Calculated properties

YThCo3 (Immm)
functional: r2SCAN
bulk modulus K: 88 GPa

Sr2YCoO5 (P4/mmm)
functional: r²SCAN+U
remark: the magnetic order is undecided
net magnetization: 0.00 μB per atom

CoPd₅Si₂ (P2₁/m)
functional: r2SCAN
D_calc: 9.48 g/cm³
atomization energy per atom: 4.79 eV atom⁻¹
electronic density of states at the Fermi level N(EF): 0.287 per eV per atom

ordered Ba₀.₅Sr₁.₅Si (Pmn2₁)
functional: SCAN
formation energy from the elements: -0.42 eV atom⁻¹

GdZrO₄ (P2₁/c)
functional: r2SCAN
D_calc: 6.68 g/cm³
formation energy ΔEcp relative to the most competing phases: 118 meV per atom
atomization energy per atom: 6.85 eV atom⁻¹

Ti₂V₅Al (P4/mmm)
functional: r2SCAN
rigidity modulus: 78 GPa
modulus of elasticity in tension: 195 GPa

MnFeScRhO₆ (P3m1)
functional: r²SCAN+U
net magnetization: 0.00 μB per atom

ReIr (Pmma)
functional: r2SCAN
formation energy from the elements: -0.32 eV atom⁻¹

NiPtS₂ (Pmna)
functional: HSE06
theoretical min. direct gap: 1.89 eV
D_calc: 7.64 g/cm³
formation energy ΔEcp relative to the most competing phases: 80 meV per atom

TiV₂O₅ (P1̄)
functional: r²SCAN+U
mean atomic volume: 10.4 Å^3/atom

La2NiSnS6 (P21/c)
functional: r²SCAN+rVV10
mean atomic volume: 21.8 Å^3/atom

LaMn₂Si₂ (I4/mmm)
functional: LDA
magnetisation with non-collinear order allowed: 0.39 T
EFM − E_min (minimum over collinear and non-collinear orders): 98 meV per magnetic atom